Formula; Symmetry; Case; Theory; Remark; Result
HfPtNiZn; No. 119; -; r2SCAN+SOC; -; average DOS within approximately ±0.4 eV of the Fermi level 0.430 states/eV per atom
TaRh; P4/nmm; Hf substituting for Ta, 1 in 16; PET-OMat-S (machine-learned potential); -; ΔE_sub -0.31 eV
(112̄0) Gd₂Tl surface; No. 194; 5.4 Å film; DFT-PBEsol; -; computed bandgap 0.00 eV
InGa2AsSb2; Imm2; (100) surface, 8.6 Å film; DFT-PBEsol; -; surface energy σ 0.53 J m⁻²
ZnMoO₄ (zinc molybdate); No. 12; Cl_O (site 3 of 5), 1 in 16; BEEF-vdW; -; computed energy separation between the highest filled and lowest empty states 0.885 eV
Co₄Al₃SiGe₄; No. 121; -; DFT-PBEsol; -; volume 14.2 Å³ per atom
Hf₃SnO₈; No. 12; Va_Hf⁰ (site 1 of 2), 36-atom cell, from the pure elements; DFT-r2SCAN; -; E_f 18.60 eV
Hg3ZnS4; Cm; (010) surface, 6.1 Å film; DFT-PBEsol; -; computed bandgap 1.15 eV
Li2CrF6; P42/mnm; Pd substituting for Li, 1 in 8; r2SCAN+rVV10; -; "net μ_spin per cell 11 μB; highest spin moment of any atom 2.126 μB"
NiCuF₆; No. 148; -; DFT-PBEsol; -; compression modulus 46 GPa
SeO₂ (selenium dioxide); No. 26; P_Se (site 2 of 2), 1 in 8; r2SCAN+rVV10; doubtful: the cell isn't fully relaxed; "computed largest gap near EF 2.200 eV; computed energy separation between the highest filled and lowest empty states 2.200 eV"
(0 1 0) K₂Ni₃S₄ surface; No. 70; 5.0 Å film; DFT-PBEsol; -; surface energy σ 0.88 J m⁻²